Task: estimate the DFT-r2SCAN result for orthorhombic Pb3TeO4I2 [Amm2, no. 38].
Answer: elastic stiffness constant C44 19.8 GPa, elastic stiffness constant C55 20.9 GPa and elastic stiffness constant C66 20.6 GPa